Relaxed structures from a DFT study of SiH2I adsorbed on Si-terminated CoSi2(111) precovered with 9.0 Cl per nm²

They can include metastable forms and reference structures, such as a clean host or a free molecule. Learned potentials proposed many of the starting structures, and made any amorphous part.

A slab (Cl10Co36H2ISi73), relaxed in rev-vdW-DF2 with the first 54 atoms held:
122
Lattice="11.3475 0 0 -5.6737 9.8272 0 0 0 27.5" pbc="T T F"
Si 0 2.184 6
Si 3.783 2.184 6
Si 7.565 2.184 6
Si -1.891 5.46 6
Si 1.891 5.46 6
Si 5.674 5.46 6
Si -3.782 8.735 6
Si 0 8.735 6
Si 3.783 8.735 6
Co 1.891 1.092 6.772
Co 5.674 1.092 6.772
Co 9.456 1.092 6.772
Co 0 4.368 6.772
Co 3.783 4.368 6.772
Co 7.565 4.368 6.772
Co -1.891 7.643 6.772
Co 1.891 7.643 6.772
Co 5.674 7.643 6.772
Si 0 0 7.544
Si 3.783 0 7.544
Si 7.565 0 7.544
Si -1.891 3.276 7.544
Si 1.891 3.276 7.544
Si 5.674 3.276 7.544
Si -3.783 6.552 7.544
Si 0 6.552 7.544
Si 3.783 6.552 7.544
Si 1.891 1.092 9.088
Si 5.674 1.092 9.088
Si 9.456 1.092 9.088
Si 0 4.368 9.088
Si 3.783 4.368 9.088
Si 7.565 4.368 9.088
Si -1.891 7.643 9.088
Si 1.891 7.643 9.088
Si 5.674 7.643 9.088
Co 0 0 9.861
Co 3.783 0 9.861
Co 7.565 0 9.861
Co -1.891 3.276 9.861
Co 1.891 3.276 9.861
Co 5.674 3.276 9.861
Co -3.783 6.552 9.861
Co 0 6.552 9.861
Co 3.783 6.552 9.861
Si 0 2.184 10.633
Si 3.783 2.184 10.633
Si 7.565 2.184 10.633
Si -1.891 5.46 10.633
Si 1.891 5.46 10.633
Si 5.674 5.46 10.633
Si -3.782 8.735 10.633
Si 0 8.735 10.633
Si 3.783 8.735 10.633
Si 3.787 0.019 12.17
Si 7.569 0.02 12.165
Si 1.877 3.264 12.17
Si 5.674 3.286 12.183
Si 9.453 3.265 12.183
Si -0.016 6.539 12.166
Si 3.802 6.543 12.165
Si -3.771 6.551 12.183
Si -5.651 9.818 12.169
Co 1.893 5.441 12.941
Co -0.007 8.745 12.946
Co 3.806 8.741 12.942
Co -0.009 2.157 12.955
Co 3.771 2.208 12.957
Co 7.556 2.201 12.985
Co -1.902 5.44 12.984
Co 5.697 5.461 12.984
Co -3.75 8.736 12.958
Si 1.896 7.643 13.549
Si 1.893 1.092 13.729
Si 5.661 1.095 13.699
Si 9.426 1.085 13.718
Si 0.006 4.357 13.689
Si 3.792 4.399 13.72
Si -1.87 7.62 13.721
Si 5.684 7.654 13.699
Si 7.565 4.367 13.792
Si -0.064 2.137 15.202
Si 3.762 2.27 15.208
Si 1.872 5.467 15.228
Si -3.719 8.714 15.211
Si 3.788 8.731 15.227
Si -0.013 8.761 15.236
Si 7.492 2.169 15.275
Si -1.859 5.428 15.271
Si 5.681 5.522 15.27
Co 1.876 7.657 15.77
Co 5.584 1.115 16.014
Co 0.016 4.307 15.994
Co 5.718 7.704 16.011
Co 1.881 1.101 16.114
Co 9.342 1.077 16.062
Co 3.816 4.477 16.072
Co -1.839 7.565 16.073
Co 7.551 4.371 16.243
Si 11.328 0.02 16.523
Si 1.9 3.289 16.512
Si -1.912 9.819 16.525
Si 9.41 3.239 16.576
Si 5.654 3.348 16.619
Si -3.739 6.532 16.609
Si 0.13 6.527 16.709
Si 3.728 6.699 16.691
Si 1.776 9.734 16.713
Cl 10.161 0.462 18.235
Cl 5.324 1.987 18.235
Cl -0.593 3.609 18.219
Cl 2.861 4.073 18.227
Cl -1.718 8.585 18.238
Cl 6.615 7.458 18.262
Cl 1.883 1.093 18.406
Si 7.711 4.294 18.609
Cl 3.613 7.023 18.748
Cl 0.379 6.443 18.791
Cl 1.575 9.553 18.794
H 8.152 2.937 19.064
H -2.657 5.311 19.103
I 5.914 4.638 20.347

A slab (Cl10Co36H2ISi73), relaxed in rev-vdW-DF2 with the first 54 atoms held:
122
Lattice="11.3475 0 0 -5.6737 9.8272 0 0 0 27.5" pbc="T T F"
Si 0 2.184 6
Si 3.783 2.184 6
Si 7.565 2.184 6
Si -1.891 5.46 6
Si 1.891 5.46 6
Si 5.674 5.46 6
Si -3.782 8.735 6
Si 0 8.735 6
Si 3.783 8.735 6
Co 1.891 1.092 6.772
Co 5.674 1.092 6.772
Co 9.456 1.092 6.772
Co 0 4.368 6.772
Co 3.783 4.368 6.772
Co 7.565 4.368 6.772
Co -1.891 7.643 6.772
Co 1.891 7.643 6.772
Co 5.674 7.643 6.772
Si 0 0 7.544
Si 3.783 0 7.544
Si 7.565 0 7.544
Si -1.891 3.276 7.544
Si 1.891 3.276 7.544
Si 5.674 3.276 7.544
Si -3.783 6.552 7.544
Si 0 6.552 7.544
Si 3.783 6.552 7.544
Si 1.891 1.092 9.088
Si 5.674 1.092 9.088
Si 9.456 1.092 9.088
Si 0 4.368 9.088
Si 3.783 4.368 9.088
Si 7.565 4.368 9.088
Si -1.891 7.643 9.088
Si 1.891 7.643 9.088
Si 5.674 7.643 9.088
Co 0 0 9.861
Co 3.783 0 9.861
Co 7.565 0 9.861
Co -1.891 3.276 9.861
Co 1.891 3.276 9.861
Co 5.674 3.276 9.861
Co -3.783 6.552 9.861
Co 0 6.552 9.861
Co 3.783 6.552 9.861
Si 0 2.184 10.633
Si 3.783 2.184 10.633
Si 7.565 2.184 10.633
Si -1.891 5.46 10.633
Si 1.891 5.46 10.633
Si 5.674 5.46 10.633
Si -3.782 8.735 10.633
Si 0 8.735 10.633
Si 3.783 8.735 10.633
Si 7.579 0 12.169
Si -1.88 3.271 12.171
Si 1.9 3.262 12.17
Si 5.695 3.264 12.176
Si -3.773 6.547 12.175
Si 0.002 6.533 12.171
Si 3.825 6.538 12.172
Si -1.882 9.807 12.177
Si 5.671 9.815 12.17
Co 3.789 2.149 12.938
Co 1.899 5.468 12.919
Co 0.036 8.728 12.941
Co 0.024 2.195 12.975
Co 7.568 2.199 13.005
Co -1.899 5.432 12.957
Co 5.733 5.451 13.017
Co -3.805 8.741 12.952
Co 3.776 8.698 13
Si 9.471 1.089 13.548
Si 3.778 4.355 13.557
Si -1.895 7.644 13.593
Si 1.888 1.095 13.74
Si 5.685 1.085 13.73
Si 0.014 4.39 13.721
Si 7.61 4.356 13.84
Si 1.883 7.62 13.753
Si 5.68 7.643 13.763
Si 3.782 2.168 15.223
Si 1.953 5.439 15.21
Si -3.79 8.707 15.239
Si 0.067 8.737 15.202
Si 7.517 2.219 15.331
Si 0.052 2.34 15.285
Si -1.926 5.442 15.29
Si 5.843 5.497 15.323
Si 3.725 8.65 15.296
Co 9.449 1.087 15.744
Co 3.889 4.362 15.777
Co -1.859 7.631 15.839
Co 0.045 4.509 16.037
Co 5.642 1.039 16.068
Co 1.858 1.13 16.072
Co 5.697 7.622 16.14
Co 1.751 7.564 16.19
Co 7.628 4.346 16.363
Si 11.279 0.086 16.469
Si -1.905 9.724 16.514
Si 3.84 6.422 16.568
Si 7.612 0.005 16.692
Si -1.806 3.184 16.719
Si 2.013 3.365 16.715
Si 5.64 3.36 16.687
Si -3.642 6.603 16.887
Si -0.308 7.34 17.392
Cl 2.585 0.447 18.219
Cl 5.308 1.878 18.21
Cl -0.241 5.382 18.224
Cl 2.664 6.875 18.285
Cl 5.395 8.773 18.252
Cl -1.074 2.474 18.602
Cl 8.021 0.208 18.724
Si 7.575 4.124 18.713
Cl 2.215 3.51 18.792
Cl -3.37 7.178 18.896
H 7.515 2.721 19.175
Cl -0.323 8.373 19.214
H -2.675 4.759 19.478
I 5.467 4.997 19.849

A slab (Cl10Co36H2ISi73), relaxed in rev-vdW-DF2 with the first 54 atoms held:
122
Lattice="11.3475 0 0 -5.6737 9.8272 0 0 0 27.5" pbc="T T F"
Si 0 2.184 6
Si 3.783 2.184 6
Si 7.565 2.184 6
Si -1.891 5.46 6
Si 1.891 5.46 6
Si 5.674 5.46 6
Si -3.782 8.735 6
Si 0 8.735 6
Si 3.783 8.735 6
Co 1.891 1.092 6.772
Co 5.674 1.092 6.772
Co 9.456 1.092 6.772
Co 0 4.368 6.772
Co 3.783 4.368 6.772
Co 7.565 4.368 6.772
Co -1.891 7.643 6.772
Co 1.891 7.643 6.772
Co 5.674 7.643 6.772
Si 0 0 7.544
Si 3.783 0 7.544
Si 7.565 0 7.544
Si -1.891 3.276 7.544
Si 1.891 3.276 7.544
Si 5.674 3.276 7.544
Si -3.783 6.552 7.544
Si 0 6.552 7.544
Si 3.783 6.552 7.544
Si 1.891 1.092 9.088
Si 5.674 1.092 9.088
Si 9.456 1.092 9.088
Si 0 4.368 9.088
Si 3.783 4.368 9.088
Si 7.565 4.368 9.088
Si -1.891 7.643 9.088
Si 1.891 7.643 9.088
Si 5.674 7.643 9.088
Co 0 0 9.861
Co 3.783 0 9.861
Co 7.565 0 9.861
Co -1.891 3.276 9.861
Co 1.891 3.276 9.861
Co 5.674 3.276 9.861
Co -3.783 6.552 9.861
Co 0 6.552 9.861
Co 3.783 6.552 9.861
Si 0 2.184 10.633
Si 3.783 2.184 10.633
Si 7.565 2.184 10.633
Si -1.891 5.46 10.633
Si 1.891 5.46 10.633
Si 5.674 5.46 10.633
Si -3.782 8.735 10.633
Si 0 8.735 10.633
Si 3.783 8.735 10.633
Si 7.564 0.021 12.175
Si 1.939 3.242 12.155
Si 5.678 3.273 12.189
Si 9.448 3.28 12.171
Si 3.821 6.548 12.164
Si 7.567 6.54 12.195
Si -0.006 6.552 12.159
Si -5.657 9.809 12.166
Si -1.886 9.805 12.173
Co 0.023 2.159 12.898
Co 1.933 5.439 12.912
Co 3.805 8.746 12.936
Co 3.814 2.145 12.958
Co 7.567 2.209 12.989
Co 5.672 5.441 13.011
Co -1.891 5.463 13.045
Co -3.79 8.733 12.975
Co -0.002 8.72 12.991
Si 0.047 4.342 13.504
Si 1.917 7.629 13.547
Si 1.891 1.109 13.73
Si 5.701 1.078 13.75
Si 9.468 1.099 13.671
Si 3.766 4.338 13.736
Si 5.662 7.63 13.729
Si -1.906 7.678 13.749
Si 7.542 4.372 13.805
Si 3.806 2.136 15.214
Si -0.012 2.321 15.157
Si 1.871 5.46 15.23
Si -3.851 8.788 15.239
Si 3.754 8.78 15.215
Si 7.582 2.206 15.285
Si 5.547 5.436 15.315
Si -2.062 5.62 15.314
Si -0.067 8.741 15.301
Co -0.159 4.538 15.715
Co 1.867 7.66 15.767
Co 9.492 1.161 15.963
Co 5.744 1.086 16.093
Co 1.826 1.274 16.095
Co 3.634 4.262 16.069
Co 5.588 7.613 16.071
Co -2.004 7.78 16.114
Co 7.498 4.397 16.269
Si -0.024 0.058 16.455
Si 5.652 3.252 16.599
Si -1.877 3.42 16.567
Si 3.723 0.086 16.722
Si 3.623 6.532 16.711
Si -0.003 6.622 16.654
Si 7.44 6.557 16.671
Si 1.998 9.751 16.692
Si 1.541 3.502 16.773
Cl 9.82 2.058 18.18
Cl 4.329 3.565 18.237
Cl 5.51 8.703 18.218
Cl 5.202 0.463 18.284
Cl 2.255 0.82 18.299
Cl -2.842 7.372 18.337
Si 7.369 4.259 18.642
Cl 0.211 6.831 18.709
Cl 1.255 3.738 18.829
Cl 3.493 6.456 18.796
Cl 2.33 9.492 18.751
H 6.949 2.88 19.05
H 6.377 5.245 19.166
I -2.197 4.577 20.398

A slab (Cl10Co36H2ISi73), relaxed in rev-vdW-DF2 with the first 54 atoms held:
122
Lattice="11.3475 0 0 -5.6737 9.8272 0 0 0 27.5" pbc="T T F"
Si 0 2.184 6
Si 3.783 2.184 6
Si 7.565 2.184 6
Si -1.891 5.46 6
Si 1.891 5.46 6
Si 5.674 5.46 6
Si -3.782 8.735 6
Si 0 8.735 6
Si 3.783 8.735 6
Co 1.891 1.092 6.772
Co 5.674 1.092 6.772
Co 9.456 1.092 6.772
Co 0 4.368 6.772
Co 3.783 4.368 6.772
Co 7.565 4.368 6.772
Co -1.891 7.643 6.772
Co 1.891 7.643 6.772
Co 5.674 7.643 6.772
Si 0 0 7.544
Si 3.783 0 7.544
Si 7.565 0 7.544
Si -1.891 3.276 7.544
Si 1.891 3.276 7.544
Si 5.674 3.276 7.544
Si -3.783 6.552 7.544
Si 0 6.552 7.544
Si 3.783 6.552 7.544
Si 1.891 1.092 9.088
Si 5.674 1.092 9.088
Si 9.456 1.092 9.088
Si 0 4.368 9.088
Si 3.783 4.368 9.088
Si 7.565 4.368 9.088
Si -1.891 7.643 9.088
Si 1.891 7.643 9.088
Si 5.674 7.643 9.088
Co 0 0 9.861
Co 3.783 0 9.861
Co 7.565 0 9.861
Co -1.891 3.276 9.861
Co 1.891 3.276 9.861
Co 5.674 3.276 9.861
Co -3.783 6.552 9.861
Co 0 6.552 9.861
Co 3.783 6.552 9.861
Si 0 2.184 10.633
Si 3.783 2.184 10.633
Si 7.565 2.184 10.633
Si -1.891 5.46 10.633
Si 1.891 5.46 10.633
Si 5.674 5.46 10.633
Si -3.782 8.735 10.633
Si 0 8.735 10.633
Si 3.783 8.735 10.633
Si 0.015 0.006 12.165
Si 3.806 -0.001 12.168
Si 7.582 0.006 12.171
Si 1.892 3.262 12.175
Si 5.693 3.251 12.171
Si 9.454 3.26 12.178
Si -3.758 6.545 12.168
Si 0.008 6.536 12.184
Si 3.812 6.529 12.171
Co 3.787 2.157 12.935
Co 0.037 8.748 12.946
Co -3.771 8.756 12.927
Co 0.012 2.191 12.99
Co 7.551 2.182 13.033
Co -1.891 5.421 12.977
Co 5.734 5.434 12.98
Co 1.895 5.458 12.958
Co 3.791 8.709 12.957
Si 9.47 1.075 13.583
Si 3.79 4.346 13.565
Si -1.88 7.64 13.575
Si 5.702 7.649 13.641
Si 1.904 7.64 13.732
Si 1.89 1.097 13.753
Si 5.657 1.087 13.771
Si 7.604 4.343 13.821
Si 0.012 4.362 13.75
Si 3.757 2.185 15.226
Si -3.774 8.755 15.249
Si 0.057 8.783 15.214
Si 0.059 2.217 15.328
Si -1.914 5.442 15.289
Si 1.907 5.474 15.259
Si 5.824 5.467 15.272
Si 3.781 8.7 15.264
Si 7.48 2.189 15.361
Co 9.43 1.103 15.789
Co 3.851 4.4 15.788
Co -1.883 7.666 15.81
Co 5.706 7.615 15.896
Co 1.902 1.107 16.077
Co 0.014 4.393 16.068
Co 1.876 7.666 16.087
Co 5.523 1.002 16.169
Co 7.613 4.354 16.341
Si -0.069 6.646 16.527
Si 5.623 3.365 16.628
Si 3.88 6.48 16.571
Si 5.599 9.826 16.592
Si 7.579 0.051 16.719
Si 1.994 3.356 16.719
Si -1.836 3.18 16.766
Si -3.697 6.634 16.777
Si -1.474 9.213 17.341
Cl 2.557 0.503 18.185
Cl 5.211 2.021 18.231
Cl 2.677 7.035 18.247
Cl -0.249 5.539 18.305
Cl 5.289 9.312 18.591
Cl -1.179 2.607 18.693
Si 7.519 4.203 18.713
Cl 7.857 0.294 18.763
Cl 2.184 3.542 18.791
Cl -3.64 7.262 18.775
H 7.468 2.814 19.212
Cl -0.64 8.686 19.195
H -2.751 4.9 19.452
I 5.403 5.038 19.868

A slab (Cl10Co36Si72), relaxed in rev-vdW-DF2 with the first 54 atoms held:
118
Lattice="11.3475 0 0 -5.6737 9.8272 0 0 0 27.5" pbc="T T F"
Si 0 2.184 6
Si 3.783 2.184 6
Si 7.565 2.184 6
Si -1.891 5.46 6
Si 1.891 5.46 6
Si 5.674 5.46 6
Si -3.782 8.735 6
Si 0 8.735 6
Si 3.783 8.735 6
Co 1.891 1.092 6.772
Co 5.674 1.092 6.772
Co 9.456 1.092 6.772
Co 0 4.368 6.772
Co 3.783 4.368 6.772
Co 7.565 4.368 6.772
Co -1.891 7.643 6.772
Co 1.891 7.643 6.772
Co 5.674 7.643 6.772
Si 0 0 7.544
Si 3.783 0 7.544
Si 7.565 0 7.544
Si -1.891 3.276 7.544
Si 1.891 3.276 7.544
Si 5.674 3.276 7.544
Si -3.783 6.552 7.544
Si 0 6.552 7.544
Si 3.783 6.552 7.544
Si 1.891 1.092 9.088
Si 5.674 1.092 9.088
Si 9.456 1.092 9.088
Si 0 4.368 9.088
Si 3.783 4.368 9.088
Si 7.565 4.368 9.088
Si -1.891 7.643 9.088
Si 1.891 7.643 9.088
Si 5.674 7.643 9.088
Co 0 0 9.861
Co 3.783 0 9.861
Co 7.565 0 9.861
Co -1.891 3.276 9.861
Co 1.891 3.276 9.861
Co 5.674 3.276 9.861
Co -3.783 6.552 9.861
Co 0 6.552 9.861
Co 3.783 6.552 9.861
Si 0 2.184 10.633
Si 3.783 2.184 10.633
Si 7.565 2.184 10.633
Si -1.891 5.46 10.633
Si 1.891 5.46 10.633
Si 5.674 5.46 10.633
Si -3.782 8.735 10.633
Si 0 8.735 10.633
Si 3.783 8.735 10.633
Si -1.865 3.258 12.171
Si 1.892 3.251 12.18
Si 5.68 3.26 12.17
Si 3.793 6.548 12.162
Si -3.755 6.566 12.169
Si 0.022 6.552 12.171
Si -1.871 9.814 12.187
Si 1.907 9.807 12.165
Si 5.671 9.815 12.181
Co -1.857 5.448 12.927
Co 1.889 5.46 12.933
Co 5.702 5.482 12.939
Co 0.017 2.178 13.028
Co 3.792 2.155 12.983
Co 7.553 2.167 12.963
Co 0.039 8.735 12.966
Co 3.768 8.694 13.005
Co -3.785 8.757 12.966
Si 3.785 4.372 13.55
Si 9.45 1.079 13.581
Si 7.598 4.366 13.606
Si -1.884 7.641 13.635
Si 0.014 4.375 13.75
Si 5.686 7.658 13.736
Si 1.895 1.1 13.781
Si 5.683 1.079 13.756
Si 1.881 7.616 13.774
Si 1.923 5.432 15.221
Si 5.79 5.516 15.225
Si 0.063 8.723 15.24
Si 3.805 2.141 15.285
Si 7.553 2.134 15.277
Si -1.865 5.469 15.252
Si -3.777 8.739 15.258
Si 3.725 8.659 15.303
Si 0.059 2.321 15.366
Co 9.489 1.069 15.802
Co 7.608 4.33 15.848
Co 3.868 4.356 15.772
Co -1.884 7.641 15.902
Co 5.694 1.031 16.13
Co 1.885 1.116 16.131
Co 0.049 4.48 16.088
Co 5.69 7.624 16.092
Co 1.75 7.553 16.226
Si 11.308 0.057 16.531
Si 5.704 3.361 16.538
Si 3.83 6.431 16.52
Si 9.446 3.224 16.642
Si -1.862 9.728 16.597
Si 2.016 3.355 16.74
Si -3.69 6.499 16.716
Si 1.979 9.809 16.758
Si -0.33 7.326 17.445
Cl -0.191 5.363 18.249
Cl 2.694 0.418 18.333
Cl 5.619 2.141 18.292
Cl 2.753 6.806 18.311
Cl 5.556 8.662 18.292
Cl 9.43 2.926 18.712
Cl 8.054 0.088 18.802
Cl 2.256 3.489 18.823
Cl 7.571 6.04 18.767
Cl -0.41 8.306 19.297
